Calculated properties

Within PBEsol on HSE06 geometries, O substituting for N next to Hf substituting for Al in wurtzite AlN (charge state +1, total spin 1/2, approximate point group C1) is found to have a total spin-up minus spin-down population of the Al atoms of 0.33 electrons, a total spin-up minus spin-down population of the Hf atoms of 0.31 electrons, a total spin-up minus spin-down population of the N atoms of 0.27 electrons and a total spin-up minus spin-down population of the O atoms of 0.09 electrons.
Within r²SCAN on HSE06 geometries, an interstitial H atom next to a vacancy on the Al sublattice in θ-Al$_2$O$_3$ (C2/m) (defect charge +1, S = 3/2, Al position (4 × O, d$_{avg}$ = 1.77 Å), ~Cs point symmetry) is found to have a total spin-up minus spin-down population of the Al atoms of -0.06 electrons, a total spin-up minus spin-down population of the H atoms of 0.00 electrons and a total spin-up minus spin-down population of the O atoms of 3.06 electrons.